ZnCaO2 in R-3m, #166 | r²SCAN | unit-cell parameter a 3.222 Å | lattice parameter c 30.90 Å | density 4.930 g/cm3 | average nearest-neighbor distance 2.246 Å | minimum nearest-neighbour distance 2.196 Å
BiSbSe3, two-dimensional structure | PBEsol | unit-cell parameter a 4.056 Å | separation of the outermost nuclei along the surface normal 6.916 Å
gallium nitride in Cmc21, #36, under +1.2% of biaxial strain in the (11-20) plane | LDA | unit-cell parameter a 3.132 Å | b lattice parameter 5.531 Å | lattice parameter c 5.206 Å
layered perovskite VSr2O4 | r²SCAN | unit-cell parameter a 3.799 Å | lattice parameter c 12.73 Å | density 5.244 g/cm3 | average nearest-neighbor distance 2.100 Å | minimum nearest-neighbour distance 1.900 Å; vs observed: a = 3.834, c = 12.57 Å (tetragonal, polycrystal, powder X-ray diffraction)
AlInS3 in R-3, #148, Ga replacing Al, 1 in 6 | PBE | unit-cell parameter a 6.355 Å | lattice parameter c 17.32 Å | average bond length at the dopant site (6 nearest neighbors) 2.480 Å | change in average atomic volume 0.542 %
FePd3 in Pmmm | PBE | unit-cell parameter a 2.758 Å | b lattice parameter 3.802 Å | lattice parameter c 5.593 Å | density 10.62 g/cm3 | average nearest-neighbor distance 2.710 Å | mean bond length at the Pd site for 12-fold coordination 2.755 Å
YC2 in Immm, Hf substituting for Y, under +1% of biaxial strain in the (100) plane, 1 in 8 | PBE | unit-cell parameter a 3.589 Å | b lattice parameter 3.714 Å | lattice parameter c 6.253 Å | average bond length at the dopant site (10 nearest neighbors) 2.530 Å | change in average atomic volume -1.817 %
beryllium chloride in C2/c, #15, Br replacing Cl, 1 in 20 | r2SCAN+D3(BJ) | unit-cell parameter a 7.355 Å | average bond length at the dopant site (2 nearest neighbors) 2.185 Å | change in average atomic volume 1.384 %